Computed values

The reaction MoH(C5H5)2* + H2 → MoH2(C5H5)* + CpH on Cu2O(100) with 5.6 bridging OH per nm² (a model of copper's native oxide), carrying the product of MoCp2H2 → MoH(C5H5)2* + H* (surface cell area 1.43 nm², p = 10 Pa) was studied in transition-state theory on optB88-vdW//r2SCAN+rVV10 (remark: not checked against measurements), where its log₁₀ of the net reaction rate per surface site (s⁻¹) at 150 °C, side reactions ignored equals -20.4, its log₁₀ of the net reaction rate per surface site (s⁻¹) at 250 °C, side reactions ignored equals -16.0, its log₁₀ of the net reaction rate per surface site (s⁻¹) at 350 °C, side reactions ignored equals -13.0 and its log₁₀ of the net reaction rate per surface site (s⁻¹) at 450 °C, side reactions ignored equals -10.8.
The reaction [C4H9S]* + Ru(cymene)(chd) → [C4H9S]Ru(cymene)* + chd (Ru(cymene)(chd) = (1,3-cyclohexadiene)(p-cymene)ruthenium) at a full inhibitor layer of butanethiol (bound by BuSH → C4H9S* + ½ H2; 5.6 per nm²), less one molecule per cell, on clean TiN(100) (surface cell area 1.78 nm², p = 10 Pa) was studied in transition-state theory on rev-vdW-DF2//r2SCAN+rVV10 (remark: not checked against measurements; from a constrained structure, not a true saddle; its electronic state is in doubt; the final products' energy is unknown; the reference layer relaxed to a lower form; with estimated vibrations), where its log₁₀ of the net reaction rate per surface site (s⁻¹) at 150 °C, side reactions ignored equals -50.0, its log₁₀ of the net reaction rate per surface site (s⁻¹) at 250 °C, side reactions ignored equals -40.9 and its log₁₀ of the net reaction rate per surface site (s⁻¹) at 350 °C, side reactions ignored equals -34.7.
Within transition-state theory on optB88-vdW//r2SCAN+rVV10, the reaction [C4H9S]* + MoCl5 → Cl* + [C4H9S]MoCl4 at a full inhibitor layer of butanethiol (bound by BuSH → C4H9S* + ½ H2; 5.4 per nm²), less one molecule per cell, on clean Pt(111) surface (surface cell area 1.67 nm², p = 10 Pa) (remark: not checked against measurements; a lower path may exist; from a constrained structure, not a true saddle; the products lie above the transition state; the separated products may be too high; the top may be a constrained point on the way into the layer; with estimated vibrations) is found to have a log₁₀ of the net reaction rate per surface site (s⁻¹) at 250 °C, side reactions ignored of -1.4, a log₁₀ of the net reaction rate per surface site (s⁻¹) at 400 °C, side reactions ignored of 0.3 and a log₁₀ of the net reaction rate per surface site (s⁻¹) at 550 °C, side reactions ignored of 1.3.
Within transition-state theory on HSE06-D3(BJ)//r2SCAN+rVV10, the reaction Ru(tmm)(CO)3 → C7H5O3Ru* + H* (by C-H scission, and then H2O leaves to the gas; Ru(tmm)(CO)3 = tricarbonyl(trimethylenemethane)ruthenium) at a full inhibitor layer of butylphosphonic acid (bound by BuPO3H2 → PC4H10O3* + H*; 2.8 per nm²), less one molecule per cell, on (0001) surface of wurtzite CoO bearing 5.7 bridging OH groups per square nanometre, representing cobalt native oxide (surface cell area 1.40 nm², p = 10 Pa) (remark: not checked against measurements; from a constrained structure, not a true saddle; the highest top is that of the by-product's leaving; the true top may be higher; with estimated vibrations) is found to have a log₁₀ of the net reaction rate per surface site (s⁻¹) at 150 °C, side reactions ignored of -12.1, a log₁₀ of the net reaction rate per surface site (s⁻¹) at 250 °C, side reactions ignored of -10.0 and a log₁₀ of the net reaction rate per surface site (s⁻¹) at 350 °C, side reactions ignored of -8.5.
The reaction N-H* + Cu(dmap)2 → N-Cu(dmap)* + Hdmap (Cu(dmap)2 = bis(1-dimethylamino-2-propoxo)copper) on amorphous Si₃N₄ surface with 4.3 NH₂ nm⁻² and 4.3 NH nm⁻² (surface cell area 2.33 nm², p = 10 Pa) was studied in transition-state theory on ωB97M-V//r2SCAN+rVV10 (remark: r2SCAN+rVV10 missed its lab check on sticking probabilities; its edge-sharing tetrahedra may be unusually reactive; one patch of a glass that a learned potential made; the slab has a lower form), where its log₁₀ of the net reaction rate per surface site (s⁻¹) at 150 °C, side reactions ignored equals 1.8, its log₁₀ of the net reaction rate per surface site (s⁻¹) at 250 °C, side reactions ignored equals 3.2, its log₁₀ of the net reaction rate per surface site (s⁻¹) at 350 °C, side reactions ignored equals 2.6 and its log₁₀ of the net reaction rate per surface site (s⁻¹) at 450 °C, side reactions ignored equals 1.9.
The reaction [C6H5N]H* + ZrCp(NMe2)3 → [C6H5N]Zr(C5H5)(NMe2)2* + HNMe2 (ZrCp(NMe2)3 = (cyclopentadienyl)tris(dimethylamido)zirconium) at a full inhibitor layer of aniline (bound by aniline + OH* → C6H6N* + H2O; 4.2 per nm²) on amorphous HfO2 with 6.7 OH per nm² (1.19 nm² cell, gas at 10 Pa) was studied in transition-state theory on HSE06-D3(BJ)//r2SCAN+rVV10 (remark: not checked against measurements; from a constrained structure, not a true saddle; one patch of a glass that a learned potential made; the final products' energy is unknown; with estimated vibrations), where its log₁₀ of the net reaction rate per surface site (s⁻¹) at 150 °C, side reactions ignored equals -40.8, its log₁₀ of the net reaction rate per surface site (s⁻¹) at 250 °C, side reactions ignored equals -34.0 and its log₁₀ of the net reaction rate per surface site (s⁻¹) at 350 °C, side reactions ignored equals -29.4.
The reaction Ir(MeCp)(chd) → Ir(chd)* + MeCp* (Ir(MeCp)(chd) = (1,3-cyclohexadiene)(methylcyclopentadienyl)iridium) on bare Cu(111) (0.88 nm² cell, gas at 10 Pa) was studied in transition-state theory on rev-vdW-DF2//r2SCAN+rVV10 (remark: this method missed its lab check on sticking probabilities; the product can fall back, so it assumes a further step that takes 1 s), where its log₁₀ of the net reaction rate per surface site (s⁻¹) at 150 °C, side reactions ignored equals -3.9, its log₁₀ of the net reaction rate per surface site (s⁻¹) at 250 °C, side reactions ignored equals -4.2, its log₁₀ of the net reaction rate per surface site (s⁻¹) at 350 °C, side reactions ignored equals -5.6 and its log₁₀ of the net reaction rate per surface site (s⁻¹) at 450 °C, side reactions ignored equals -6.6.
Within transition-state theory on HSE06-D3(BJ)//r2SCAN+rVV10, the reaction Ru(PhEt)(Et-chd) → C16H21Ru* + H* (by C-H scission; Ru(PhEt)(Et-chd) = (1-ethyl-1,4-cyclohexadiene)(ethylbenzene)ruthenium) on amorphous WO₃ with 4.1 × 10¹⁴ OH/cm² (model of W native oxide) (surface cell area 1.46 nm², p = 10 Pa) (remark: r2SCAN+rVV10 missed its lab check on sticking probabilities; a lower path may exist; an electron probably moves on adsorption; crowded by its periodic images; its electronic state is in doubt; one patch of a glass that a learned potential made; the adsorbed molecule is an ion; the path runs on past a lower product; the path was followed in a higher electronic state; the product can fall back, so it assumes a further step that takes 1 s; with estimated vibrations) is found to have a log₁₀ of the net reaction rate per surface site (s⁻¹) at 150 °C, side reactions ignored of -15.2, a log₁₀ of the net reaction rate per surface site (s⁻¹) at 250 °C, side reactions ignored of -15.1, a log₁₀ of the net reaction rate per surface site (s⁻¹) at 350 °C, side reactions ignored of -15.0 and a log₁₀ of the net reaction rate per surface site (s⁻¹) at 450 °C, side reactions ignored of -15.0.
Within transition-state theory on r2SCAN+rVV10, the reaction Ru(dmbd)(CO)3 → Ru(dmbd)(CO)2* + CO* (Ru(dmbd)(CO)3 = tricarbonyl(2,3-dimethylbutadiene)ruthenium) on bare cubic TaN(100), distorted (1.54 nm² cell, gas at 10 Pa) (remark: this method missed its lab check on sticking probabilities; a lower path may exist; a structure isn't fully relaxed; an unconfirmed saddle; includes a rearrangement of the surface; its electronic state is in doubt; the adsorbed molecule has a nearly broken bond; the ideal slab's distortion is peculiar to this cell; the product can fall back, so it assumes a further step that takes 1 s; with estimated vibrations) is found to have a log₁₀ of the net reaction rate per surface site (s⁻¹) at 150 °C, side reactions ignored of -6.8, a log₁₀ of the net reaction rate per surface site (s⁻¹) at 250 °C, side reactions ignored of -5.4, a log₁₀ of the net reaction rate per surface site (s⁻¹) at 350 °C, side reactions ignored of -4.4 and a log₁₀ of the net reaction rate per surface site (s⁻¹) at 450 °C, side reactions ignored of -3.7.
The reaction Hf(NMe2)4 → C8H23HfN4* + H* (by C-H scission, on the surface's metal atoms; Hf(NMe2)4 = tetrakis(dimethylamido)hafnium) at a full inhibitor layer of butanethiol (bound by BuSH → C4H9S* + ½ H2; 5.0 per nm²), less one molecule per cell, on (110)-oriented Mo with a (2×1) superstructure of O in threefold hollows (one O per two surface Mo atoms) (surface cell area 1.82 nm², p = 10 Pa) was studied in transition-state theory on r2SCAN+rVV10 (remark: not checked against measurements; a product has no bond to the surface, and might desorb; an unconfirmed saddle; assumes that the H is carried off; the inhibitors move aside, over an unknown barrier; the reference layer relaxed to a lower form; with estimated vibrations), where its log₁₀ of the net reaction rate per surface site (s⁻¹) at 150 °C, side reactions ignored equals -17.7, its log₁₀ of the net reaction rate per surface site (s⁻¹) at 250 °C, side reactions ignored equals -15.8 and its log₁₀ of the net reaction rate per surface site (s⁻¹) at 350 °C, side reactions ignored equals -14.4.
Within transition-state theory on r2SCAN+rVV10, the reaction C2H3O2* + N2H4 → AcOH + NHNH2* at a full inhibitor layer of acetic acid (bound by AcOH + OH* → C2H3O2* + H2O; 0.7 per nm²) on SiOCH model surface of methylated a-SiO₂ (2.8 Si-CH₃/nm², 1.4 OH/nm²) (surface cell area 1.45 nm², p = 10 Pa) (remark: this method missed its lab check on layers' densities and losses; a higher saddle may lie on the way; one patch of a glass that a learned potential made; the slab may have a lower form) is found to have a log₁₀ of the net reaction rate per surface site (s⁻¹) at 150 °C, side reactions ignored of -2.8, a log₁₀ of the net reaction rate per surface site (s⁻¹) at 250 °C, side reactions ignored of -2.3, a log₁₀ of the net reaction rate per surface site (s⁻¹) at 350 °C, side reactions ignored of -2.0 and a log₁₀ of the net reaction rate per surface site (s⁻¹) at 450 °C, side reactions ignored of -1.7.
Within transition-state theory on r2SCAN+rVV10, the reaction [C6H6N]* + Ru(EtCp)2 → EtCp* + [C6H6N]Ru(EtCp) (Ru(EtCp)2 = bis(ethylcyclopentadienyl)ruthenium) at a full inhibitor layer of aniline (bound by aniline + OH* → C6H6N* + H2O; 3.3 per nm²) on hexagonal La₂O₃(0001) surface with a hydroxyl density of 10.0 OH/nm² (surface cell area 1.20 nm², p = 10 Pa) (remark: not checked against measurements; from a constrained structure, not a true saddle; the final products' energy is unknown; the slab has a lower form; the surface has many forms, and lower ones may exist; with estimated vibrations) is found to have a log₁₀ of the net reaction rate per surface site (s⁻¹) at 150 °C, side reactions ignored of -59.6, a log₁₀ of the net reaction rate per surface site (s⁻¹) at 250 °C, side reactions ignored of -48.5 and a log₁₀ of the net reaction rate per surface site (s⁻¹) at 350 °C, side reactions ignored of -41.0.